First-principles data

Q: What does optB88-vdW//r²SCAN+rVV10 give for the reaction Si-H* + HfCp(OMe)3 → Si-Hf(C5H5)(OMe)2* + MeOH (HfCp(OMe)3 = (cyclopentadienyl)trimethoxohafnium) on Si(100)-(2×1), with one H on each dimer atom (1.18 nm² cell) (remark: r2SCAN+rVV10 missed its lab check on barriers)?
A: The ΔE‡ (from the adsorbed state) is 1.22 eV and the transition-state energy referenced to the reactants at infinite separation is 0.50 eV.

Q: What does HSE06 on r²SCAN geometries give for the ISF lying in the (111) plane of Ge (Fd3̄m, cubic) (under 2% compressive biaxial strain in the plane, repeated every 46 Å) (remark: not checked against measurements; a shift away from the gap comes only from the repetition)?
A: The calculated narrowing of the energy gap E_g is 0.013 eV, the valence band edge shift with respect to the perfect crystal is 0.043 eV and the E_CBM − E_CBM(perfect crystal) is 0.030 eV.

Q: What does r²SCAN+rVV10 give for the band of the symmetric C-O stretch of O bonded to C and Hf (mixed with the C-C stretch of C bonded to C and two O; skeletal bend at C bonded to C and two O; one mode per cell) at the reacting site after the step OH* + CF3COOH → O2CCF3* + H2O on hydroxylated monoclinic HfO₂(1̄11) slab carrying 2.3 bridging and 2.3 terminal OH groups per square nanometer (1.3 nm² cell) (remark: such values missed their lab check in r2SCAN+rVV10; the product may have lower forms)?
A: The harmonic normal-mode frequency is 1462 cm^-1 and the harmonic freq. (deuterated, H → D) is 1462 cm^-1.

Q: What does r²SCAN + Landauer transport give for the L12 Al3Sc(111) / 2 atomic planes of rock-salt TiN(001) / L12 Al3Sc(111) junction (listed from the bottom up, matched at 3:10:3 surface cells, strained by up to 2.3%, close-packed rows parallel, the two leads aligned) (remark: this method missed its lab check on sharp joins of pure metals; an idealized interface)?
A: The resistance–area product (RA) is 3.47 fΩ m², the mean electron reflection probability is 65.3 % and the area-normalised Landauer conductance, G/A is 0.1881 ×10¹⁵ S/m².

Task: estimate the harmonic transition-state theory on RPBE//rev-vdW-DF2 result for the reaction EtCpH* → (EtCp)* + H* on Co/Si-terminated CoSi2(110) (EtCpH: 1-ethylcyclopentadiene) (remark: the reactant is unbound in this method, so this means little).
Answer: log10 k_fwd (s⁻¹) at 200 °C 5.8, log10 k_fwd (s⁻¹) at 300 °C 7.1 and log10 k_fwd (s⁻¹) at 400 °C 8.1

Task: estimate the B2GP-PLYP-D3(BJ)//ωB97X-D3(BJ) result for the gas-phase dissociative ionization e⁻ + PO(OMe) → P(OMe)⁺ + O + 2 e⁻ (remark: not checked against measurements).
Answer: thermochemical threshold E_th(0 K) 14.90 eV

Task: estimate the r²SCAN ΔSCF on r²SCAN+rVV10 geometries result for a surface Cu atom (bonded to 9 Cu, and to Cl of the adsorbate; level with the adsorbate-free surface's top heavy atom; one of 9 alike) beside the adsorbed product of the step MoCl3* → MoCl2* + Cl* (earlier: MoCl5 dissociates at its bond to Cl, then the fragment gives Cl to the face) on bare Cu(111) surface (coverage 1.14 per nm²) (remark: its lab check passed, but had no case like this; the product may have lower forms).
Answer: Cu 2p3/2 binding energy (referenced to the Fermi level, calibrated to one measured line) 932.65 eV, Cu 2p3/2 binding energy shift relative to the substrate peak -0.16 eV, initial-state contribution to the Cu 2p3/2 core-level shift relative to the substrate peak -0.37 eV and relaxation contribution to the Cu 2p3/2 chemical shift with respect to the substrate peak 0.21 eV

Task: estimate the ωB97M-V//ωB97X-D3(BJ) result for the reaction SiBr₃I(g) + e⁻ → SiBr₃⁻(g) + I(g) (remark: not checked against measurements).
Answer: thermochemical threshold E_th(0 K) -0.27 eV

Q: What does detailed balance with unit sticking on optB88-vdW//rev-vdW-DF2 give for adsorbed NHCHCHNH on Al/Ni-terminated NiAl(110) (remark: the same calculation in rev-vdW-DF2 missed its lab check on binding energies)?
A: The log10(k_des/s⁻¹) at 200 °C is -4.1, the log10(k_des/s⁻¹) at 300 °C is -0.1 and the log10(k_des/s⁻¹) at 400 °C is 2.7.

Q: What does ωB97X-D3(BJ) give for gaseous GaMe(SMe) (name: (methanethiolato)(methyl)gallium)?
A: The zero-point energy E_ZP is 2.033 eV.

Task: estimate the hybrid DFT (HSE06) result for Si on Al's site next to a vacancy of Al in alpha-Al2O3 (R-3c) (charge -1, spin 1/2, about C1 symmetry, nucleus: Al with 6 O at 1.83 to 1.97 Å, 1.87 Å from the atom with the most spin) (remark: the isotropic part lacks core polarization).
Answer: smallest-magnitude principal value of the ²⁷Al hyperfine tensor -21.6 MHz, intermediate-magnitude principal component of A(²⁷Al) -25.0 MHz and principal ²⁷Al hyperfine coupling of largest magnitude -25.8 MHz

Task: estimate the B3LYP-D4/C-PCM result for acid hydrolysis of the Sn–O bond in the SnO₂ cluster model Sn(OH)₃-OSn(OH)₃ by aqueous H₃O⁺ (6 further explicit waters, etchant at 1 mol/L, hydrolysis) (remark: this method missed its lab check; the metal has fewer neighbors than in many solids, so may react far more easily than its film; the metal may hold too few waters; ωB97M-V's barriers on metals are below measured ones; forms with a further bridge, which can be much lower, were left out).
Answer: ΔG at 25 °C from the lower to the upper of the two points defining the ωB97M-V barrier 45.1 kJ/mol

Task: estimate the rev-vdW-DF2//r²SCAN+rVV10 result for HBr/m-ZrO₂(1̄11) at a coverage of 10.5 HBr per nm², starting from the clean surface (1.33 nm² cell) (remark: a rebuilt layer, which a real surface needn't reach).
Answer: shift of the vacuum level from the unmodified surface, relative to the potential deep in the slab 1.54 eV

Q: What does HISS give for a single F-for-O substitution in an amorphous oxide with cation composition In:Ga:Zn = 2:1:3 (at an O site originally bonded to Zn at 1.94 Å, Zn at 1.97 Å, In at 2.12 Å, In at 2.27 Å, Fermi level at the conduction band minimum, against ½F2 and ½O2) (remark: a learned potential made the glass; not checked against measurements; one site in one model)?
A: The defect formation energy, q = +1 is -0.57 eV.

Q: What does PBEsol (partly with r²SCAN force constants) + T-matrix and Boltzmann transport give for substitutional K on the C site (K_C) in zinc blende SiC (charge +3, no free-carrier scattering, 1e20 defects/cm³) (remark: the same calculation in r2SCAN missed its lab check on dopants that give free carriers; the defect's scattering is probably a little low; may not be converged in the phonon mesh; from a small supercell, whose images affect the defect strongly)?
A: The phonon thermal conductivity degradation (T = 300 K) is 61 % and the Δ(1/κ) at 300 K is 3.2 m K/kW.

Q: What does scalar-relativistic CCSD(T) give for an isolated system of one neutral helium atom and one neutral magnesium atom (lowest electronic state found, relative to the separate atoms) (remark: not checked against measurements)?
A: The pair potential V(r) at r = 0.25 Å is 395.3 eV, the pair potential V(r) at r = 0.3 Å is 273.1 eV, the pair potential V(r) at r = 0.35 Å is 200.1 eV, the pair potential V(r) at r = 0.4 Å is 154.0 eV, the pair potential V(r) at r = 0.45 Å is 122.4 eV and the pair potential V(r) at r = 0.5 Å is 98.66 eV.